When magnesium at the gallium position (Mg_Ga) in Al₂GaN₃ (Cmc2₁) (on 1 of 4 sublattice sites) is calculated with DFT-HSE06, the calculated highest occupied to lowest unoccupied eigenvalue gap is 0.000 eV. When the tetragonal LaC₂(110) surface (13.8 Å thick film) is calculated with DFT-PBEsol, the nearest-neighbor distance averaged over all atoms is 1.737 Å, the extent of the slab's atomic coordinates along the surface normal is 11.07 Å and the smallest interatomic separation is 1.289 Å.